## O_i in a-Ga-Zn-O (Ga:Zn = 1:2), at a site where it rests at charge 0 as a peroxide ion, with O bonded to Zn at 1.97 Å, Zn at 2.04 Å, Zn at 2.20 Å, and O bonded to Zn at 2.01 Å, Ga at 2.20 Å, Zn at 2.50 Å
HSE06 (relaxed in HSE06) results
remark: a learned potential made the glass; not checked against measurements, and a related check on crystals missed; one site in one model
transition level below conduction band (0/-1): 0.64 eV
transition level above valence band (0/-1): 2.19 eV

## t-phase (P42/nmc) ZrO2 with La and Gd dopants on 3.12% and 3.12% of the cation sites and compensating vacancies on 1.56% of the O sublattice, relaxed lattice parameters and positions (zero stress), one Zr30LaGdO63 SQS, no configurational averaging
HSE06 on r²SCAN+rVV10 geometries results
remark: not checked against measurements; 4f levels left out
calculated band gap (counting any defect levels): 5.6 eV

## amorphous In-Ga-Zn-O (In:Ga:Zn = 1:3:2), O atom (bonded to 2 Ga and 2 Zn; 3.34 Å from the defect) at an O vacancy holding one H (charge -1; as H on metal; the missing O was bonded to 3 Ga; nearest metals Ga at 1.4 Å, In at 2.1 Å, Zn at 2.4 Å, Ga at 3.3 Å and Ga at 3.4 Å)
HSE06 on r²SCAN geometries results
remark: such values missed their lab check; a learned potential made the glass; metals trap two of the electrons, and in HSE06 such forms are almost never as stable as charge +1
quadrupole coupling C_Q of ¹⁷O: 3.42 MHz

## B3 AlSb, tin substitutional on aluminum (Sn_Al), +1 charge state, 1 × 10²⁰ defects per cm³, excluding phonon scattering by free carriers
PBEsol (partly with r²SCAN force constants) + T-matrix and Boltzmann transport results
remark: the same calculation in r2SCAN missed its lab check on dopants that give free carriers
mean phonon-defect scattering rate from the mass change alone (0.5 THz): 0.053 ns⁻¹
mean phonon-defect scattering rate from the mass change alone (1 THz): 1.7 ns⁻¹
mean phonon-defect scattering rate from the mass change alone (1.5 THz): 35 ns⁻¹
mean phonon-defect scattering rate from the mass change alone (2 THz): 19 ns⁻¹
mean phonon-defect scattering rate from the mass change alone (3 THz): 5.1 ns⁻¹

## atom of hydrogen bound to the aluminum-terminated (100) face of RuAl already covered with 5.6 CH3 units per square nanometer, slab cell with a surface area of 1.07 nm²
optB88-vdW//rev-vdW-DF2 results
remark: the same calculation in rev-vdW-DF2 missed its lab check on clean surfaces
formation energy (against H2(g)): -0.19 eV
change in adsorption energy from the clean surface (positive if weaker): 0.06 eV

## pristine Ir(111), surface Ir atom (bonded to 9 Ir, and to C of the adsorbate; 0.3 Å above the adsorbate-free surface's top heavy atom; one of 2 alike) beside reacted Mo(CO)6 (split into C4MoO4 (on Ir) and 2 × CO (on Ir)), surface coverage 0.98 nm⁻²
RPBE ΔSCF on r²SCAN+rVV10 geometries results
remark: its lab check passed, but had no case like this; other products may be lower
core-level Ir 4f7/2 binding energy (from the Fermi level, calibrated to one measured line): 60.99 eV
core-level Ir 4f7/2 binding-energy shift (relative to the substrate's own line): 0.18 eV

## layer-ordered Sc-substituted GaN (layered hexagonal, no buckling allowed, 33.3 cation% Sc in total, all in alternate basal planes), fully relaxed Ga32Sc16N48 supercell
r²SCAN+rVV10 results
remark: not checked against measurements
energy relative to the wurtzite phase: 215.0 meV per formula unit

## bare NiAl(110), surface Ni atom (bonded to 6 Al and 4 Ni, and to Cl of the adsorbate; 0.2 Å below the adsorbate-free surface's top heavy atom; one of 2 alike) beside reacted MoOCl4 (split into Cl3MoO (on Al and Ni) and Cl (on Al and Ni)), coverage 1.08 per nm²
RPBE ΔSCF on r²SCAN+rVV10 geometries results
remark: its lab check passed, but had no case like this; other products may be lower
core-level Ni 2p3/2 binding energy (from the Fermi level, calibrated to one measured line): 852.43 eV
core-level Ni 2p3/2 binding-energy shift (relative to the substrate's own line): -0.44 eV

## single water molecule incorporated molecularly or as two hydroxyl groups in melt-quenched amorphous InGaZnO4 (3 K/ps), at a site beside a void where it rests at charge 0 as two hydroxyls, with O bonded to Zn at 2.17 Å, In at 2.21 Å, Ga at 2.31 Å, and O bonded to Ga at 1.99 Å, In at 2.15 Å, Fermi level at the conduction band minimum, against water vapour
DFT-HSE06 results
remark: a learned potential made the glass; not checked against measurements, and a related check on crystals missed; without dispersion; one site in one model
formation energy (charge 0): -0.80 eV

## Zn-on-Hf substitutional defect near the amorphous HfO2/amorphous InGaZn4O7 heterointerface, 1.0 Å into the amorphous HfO2 from interface 1, at a site bonded to 5 O, Fermi level at the VBM of amorphous InGaZn4O7, against hcp Zn and hcp Hf
DFT-r2SCAN results
remark: one site in one model; not checked against measurements
formation energy (charge +2): 7.83 eV
formation energy (charge +1): 8.16 eV
formation energy (charge 0): 8.60 eV
formation energy (charge -1): 9.33 eV
formation energy (charge -2): 9.97 eV

## Ru (P6_3/mmc), cleavage fracture on a (0001) plane decorated with Si_Ru substitutional defects, Γ_Si = 3.95 nm⁻² (1 per 4 primitive 2D cells), cell charge q = 0, cleavage between atomic planes spaced by 2.13 Å, pre-cleavage state with Si in the host
DFT-r2SCAN results
Bader charge of Si: 0.44 e
shortest Si-Ru distance: 2.632 Å
expansion normal to the sheet: -0.07 Å

## wurtzite AlN (P63mc), Au on Al's site, charge +1, 3 unpaired electrons, no free-carrier scattering, 1e20 defects/cm³
r²SCAN + T-matrix and Boltzmann transport results
remark: this method missed its lab check on dopants that give free carriers; the defect's scattering is probably a little low; leaves out scattering by the defect's spin or reorientation
mean phonon-defect scattering rate from the force-constant change alone (2 THz): 0.46 ns⁻¹
mean phonon-defect scattering rate from the force-constant change alone (3 THz): 2.9 ns⁻¹
mean phonon-defect scattering rate from the force-constant change alone (4 THz): 15 ns⁻¹
mean phonon-defect scattering rate from the force-constant change alone (6 THz): 210 ns⁻¹
mean phonon-defect scattering rate from the force-constant change alone (8 THz): 100 ns⁻¹
mean phonon-defect scattering rate from the force-constant change alone (12 THz): 96 ns⁻¹

## SnS-type SnTe monolayer, in a form with no polar shift, on its own relaxed lattice
DFT (LDA) results
remark: not checked against measurements; it has no polar well
energy relative to the polar form: 0.00 meV per 4-atom cell

## gaseous SeH, name: selenium monohydride
binary-encounter-Bethe (BEB) theory on Hartree-Fock orbitals with an ωB97M-V threshold results
remark: not checked against measurements
electron-impact ionization rate coefficient (Maxwellian electrons, kT = 2 eV): 2.1e-16 m³/s
electron-impact ionization rate coefficient (Maxwellian electrons, kT = 3 eV): 1.6e-15 m³/s
electron-impact ionization rate coefficient (Maxwellian electrons, kT = 5 eV): 9.1e-15 m³/s
electron-impact ionization rate coefficient (Maxwellian electrons, kT = 10 eV): 4.1e-14 m³/s

## amorphous In-Ga-Zn oxide (In:Ga:Zn = 1:4:1), O atom (neighbours Ga at 1.95 Å (which has 5 O), Ga at 1.99 Å (5 O), Ga at 2.01 Å (5 O), Ga at 2.08 Å (6 O)), defect-free, quenched sample 2
LAK ΔSCF on r²SCAN geometries results
remark: not checked against measurements; a learned potential made the glass
core-level O 1s binding-energy shift (relative to its element's mean in the defect-free film): 0.23 eV

## Mo(110) with half a monolayer of O adsorbed at three-fold hollows in a (2×1) pattern, adsorbed atomic Cl, surface coverage 0.89 nm⁻²
r²SCAN on r²SCAN+rVV10 geometries results
work function with the adsorbate: 5.15 eV